DFT results

At the r²SCAN with HSE06 band edges level, Cl on O's site in Zr2WO4(PO4)2 (Pbcn) (site 8d at 0.15 0.04 0.93) shows a zero-phonon line (ZPL) for hole capture at q = 0 of 3.75 eV, a Franck–Condon shift for hole capture at charge 0 of 1.24 eV, a mean phonon energy ħω for hole capture at q = 0 of 90 meV, a lower-bound Huang-Rhys factor for capture of a hole by the defect with charge 0 of 13.8, a classical nonradiative hole-trapping barrier (defect charge 0 before capture) of 1.27 eV and a free-to-bound emission peak (radiative hole capture, initial q = 0) of 2.51 eV. According to r²SCAN with HSE06 band edges, the fluorine self-interstitial in NaAgZnF4 (#74) (remark: Its formation energy is below zero at every Fermi level, so either the crystal takes up this defect in bulk, or a competing phase that would limit it isn't listed) has a ZPL position for electron capture by a center of charge 0 of 1.16 eV, a dFC (electron capture, initial charge state 0) of 0.99 eV, an average phonon energy for electron capture in charge state 0 of 46 meV, a lower bound on the Huang–Rhys factor S for electron capture in charge state 0 of 21.4 and a classical electron capture barrier for charge state 0 of 0.01 eV.